Calculated properties

Compound & Space group & System & Theory & Result & measured \\
\hline
CuDySi & P6$_{3}$/mmc & - & r2SCAN & bulk modulus B 103 GPa & - \\
Tc$_{2}$N (0001) & P6$_{3}$/mmc & - & r2SCAN & WF 5.8 eV & - \\
SiSe$_{2}$O$_{6}$ & P$\bar{3}$ & - & the Bethe-Salpeter equation (on r2SCAN's bands) & lowest singlet exciton binding energy from the Bethe–Salpeter equation 1.221 eV; energy of the first bright exciton relative to the lowest singlet exciton 166 meV; splitting between the lowest singlet and the first non-dark singlet 166 meV; total oscillator strength f$_{tot}$ of the first bright exciton 1.36 per nm³; f$_{osc}$ (first bright exciton, optimal polarization) 2.0 per nm³; E(S$_{1}$) − E(T$_{1}$) 771.5 meV & - \\
Ga$_{2}$SrSi$_{4}$ & Cmc2$_{1}$ & - & r2SCAN & density 3.90 g cm⁻³; energy above the lowest-energy combination of other phases 29 meV/atom; E$_{coh}$ 3.98 eV atom⁻¹; D(E$_{F}$) 0.06 per eV per atom & - \\
GeS$_{2}$ (001) & P$\bar{4}$m2 & - & r2SCAN & IP 5.9 eV & - \\
AlSi$_{2}$C$_{4}$P & I$\bar{4}$2m & - & DD-r2SCANH & E$_{g}$^dir − E$_{g}$ (DD-r2SCANH) 0.00 eV & - \\
GaIn$_{2}$Mg$_{5}$ (111) & I4/mcm & - & LDA & surface energy 0.7 J m-2 & - \\
Pd4Ag3H3 & R-3m & - & r2SCAN+rVV10 & rigidity modulus 37 GPa; modulus of elasticity 101 GPa & - \\
Ag2BeSiS4 & I-4 & - & r2SCAN & rigidity modulus 23 GPa; modulus of elasticity 63 GPa & - \\
Cr$_{12}$Ni$_{8}$TlCs$_{7}$O$_{48}$ & R3 & - & r2SCAN+U & density 4.43 g cm⁻³; energy above the lowest-energy combination of other phases -10 meV/atom & - \\
Sn$_{2}$PbAgPt$_{2}$Th$_{2}$Tm & P3m1 & - & HSEsol & density 11.59 g cm⁻³; energy above the lowest-energy combination of other phases 31 meV/atom & - \\
GeOF2 & Pna21 & - & HSE06 & V/N 17 Å³/atom & - \\
Ca$_{3}$N$_{2}$ & Pbca & - & r2SCAN & density 2.78 g cm⁻³; energy above the lowest-energy combination of other phases 25 meV/atom; E$_{coh}$ 4.09 eV atom⁻¹ & Ca3N2 (hexagonal): density 2.63 g/cm³ (290 K) \\
SnP$_{2}$F$_{12}$ & Pa$\bar{3}$ & - & HSE06+D3 & magnetization M 0.0 μB/atom & - \\
Sn$_{2}$Ir$_{3}$Ge & P$\bar{6}$2m & spin-orbit: if heavy & the bands' velocities (r2SCAN, with PBEsol's spin-orbit correction) & Drude plasma frequency from r2SCAN, SOC-corrected where applicable 5.54 eV & - \\
Ti$_{7}$La$_{4}$Pb$_{4}$O$_{24}$ & P3 & - & r2SCANh & optical dielectric constant 5.90; wavenumber of the lowest optical phonon at the Γ point -54 cm-1; top of the phonon spectrum at Γ with the LO–TO correction applied 811 cm-1 & - \\